Simulation summary

La3YO6 (Pm) was studied in BLYP (remark: doubtful), where its electron effective mass m* equals 1.81 m₀.
Within RPBE+D3, KLiH2Se2 (P-4m2) is found to have an electron effective mass m* of 0.39 m₀.
Within PBE+D2, wurtzite AlN (P63mc) (-1% uniaxial strain along [0001]) is found to have an electron effective mass m* of 0.30 m₀.
Within r2SCAN meta-GGA, AlB3N4 (Imm2) (pressurized to 1 GPa) is found to have an electron effective mass m* of 0.65 m₀.
HgZn5Te6 (Cm) ((100)-plane biaxial strain: -2%) was studied in DFT-LDA, where its electron effective mass m* equals 0.06 m₀.
In experiments on PbTe (Fm-3m), the electron mass is 0.21 m_e (halite, density-of-states). lead monotelluride (Fm-3m) was studied in DFT-LDA, where its electron effective mass m* equals 0.12 m₀.
Sn2HfTiO6 (I4mm) was studied in mBJ (remark: doubtful), where its electron effective mass m* equals 1.43 m₀.
Within DFT (PBE), zinc tin trioxide (R32) ((0001) in-plane biaxial strain of -3.6%, no out-of-plane cell relaxation) is found to have an electron effective mass m* of 0.20 m₀.
GeC (P3m1) (-1.5% biaxial strain in the (0001) plane) was studied in DFT-LDA, where its electron effective mass m* equals 0.73 m₀.
MgZn3O4 (Cc) ((001)-plane biaxial strain: -1%) was studied in DFT (PBEsol), where its electron effective mass m* equals 0.21 m₀.
Within GLLB-SC, SnHf2N4 (Imma) is found to have an electron effective mass m* of 0.32 m₀.
Within DFT (PBE), a sheet of GaTe is found to have an electron effective mass m* of 0.29 m₀.
GaAl5P6 (Cm) was studied in DFT (PBEsol) (remark: doubtful), where its electron effective mass m* equals 0.32 m₀.
Within r2SCAN meta-GGA, LuSiGeNbO8 (I-4m2) is found to have an electron effective mass m* of 2.55 m₀.
PbSi4C5 (I-4m2) was studied in BLYP, where its electron effective mass m* equals 0.35 m₀.
Within DFT (PBE), caesium tetrabromozincate (Pnma) (+0.5% [010] uniaxial strain) is found to have an electron effective mass m* of 0.39 m₀.